| Compound | Symmetry | System | Theory | Result | experimental value |
|---|---|---|---|---|---|
| high quartz (silicon dioxide) | - | under 9 GPa | HSE06 | theoretical band-gap energy 7.6 eV | SiO2 (hexagonal, P3121) at ambient pressure: band gap = 8.9 eV (direct) |
| Re$_2$Mo$_2$S$_5$Se$_3$ | Pm | - | PBE+D3(BJ) | a-axis lattice constant 5.492 Å; unit-cell edge length b 3.151 Å; c lattice constant 12.37 Å; density ρ 7.461 g cm⁻³; mean NN distance 2.422 Å; angle β between the conventional lattice vectors a and c 90.30 deg | - |
| ordered MgSe$_{0.25}$Te$_{0.75}$ | P3m1 | ε$_{biax}$ = +1% in the (0001) plane | PBE | strain energy E$_s$ 1.208 meV per atom; average in-plane normal stress (+ tensile, − compressive) 0.603 GPa | - |
| NbMgC$_2$ | P4/mmm | - | r2SCAN | average DOS within approximately ±0.2 eV of the Fermi level 0.465 states/eV per atom; average Fermi velocity 4.875 10⁵ m/s | - |